Y2GeSiO7 in C2/m, uniaxial strain ∥ [100]: -3%, transverse dimensions constant by GGA-PBEsol -> average distance from each atom to its closest neighbor 1.773 Å, shortest Ge–neighbor distance in the first coordination shell 1.720 Å, largest Ge–ligand distance in the first coordination shell 1.749 Å
theta-Al2Cu, +2% isotropic strain within the (001) plane by GGA-PBEsol -> relative change in the (001) interplanar spacing -1.269 %
Ga2B2N3As in Pmm2, under 4 GPa pressure by LDA -> volume per atom 12.3 Å^3/atom
ordered Mg0.6Zn0.4O in C2/m, uniaxial [001] strain of +1.5% by GGA-PBEsol -> computed minimum direct band gap 2.751 eV
SrBaRhO4 in I4mm by SCAN (remark: doubtful) -> electronic density of states near the Fermi level (within about 0.2 eV) 0.620 states/eV per atom, max. atomic spin moment ms 0.000 Bohr magnetons
CuGaAl in F-43m by r²SCAN -> C44 62.88 GPa, νH 0.288, longitudinal sound velocity vl (polycrystalline) 5.534 km s⁻¹, transverse sound velocity vt of the polycrystalline aggregate 3.022 km s⁻¹, elastic-constant Debye temperature TD 400.8 K
SnTi2S6 in P-3m1 by LDA -> computed E_gap 0.00 eV
ordered Sb2S1.5Te1.5 in Immm, under 8 GPa pressure by SCAN -> electronic density of states near the Fermi level (within about 0.2 eV) 0.500 states/eV per atom
HfZrTi2N4 in Cmme by r²SCAN -> theoretical density 8.138 g cm⁻³, average distance from each atom to its closest neighbor 2.176 Å, lattice parameter a 6.245 Å, unit-cell parameter b 8.835 Å, c-axis lattice parameter 6.235 Å
SnW2MoS8 in P3m1 by LDA (VWN) -> computed E_gap 0.00 eV
ordered W0.5Mo0.5Al5 in P312 by revPBE -> electronic density of states near the Fermi level (within about 0.4 eV) 0.185 states/eV per atom
Pt2CdSe3 in P-3m1 by LDA -> volume per atom 20.0 Å^3/atom
Hf5C3Si2 in C2/m, under 3 GPa pressure by r²SCAN -> electronic density of states near the Fermi level (within about 0.2 eV) 0.244 states/eV per atom
wurtzite magnesium telluride by BLYP -> modulus of rigidity (Hill average) 14.11 GPa, isotropic Young's modulus in the Voigt–Reuss–Hill (VRH) scheme 37.00 GPa, C33 59.24 GPa, C44 13.14 GPa, transverse sound velocity vt of the polycrystalline aggregate 2.012 km s⁻¹
Y3TaO7 in C2221, +2% uniaxial strain along [010], other dimensions held by GGA-PBEsol -> average distance from each atom to its closest neighbor 2.097 Å, shortest Ta–neighbor distance in the first coordination shell 1.933 Å, largest Ta–ligand distance in the first coordination shell 2.036 Å
VGe2Sb in R3m, +1.2% isotropic strain within the (0001) plane by GGA-PBEsol -> lattice parameter a 3.679 Å, c-axis lattice parameter 19.92 Å, theoretical density 6.784 g cm⁻³, average distance from each atom to its closest neighbor 2.583 Å, shortest V–neighbor distance in the first coordination shell 2.530 Å, largest V–ligand distance in the first coordination shell 2.799 Å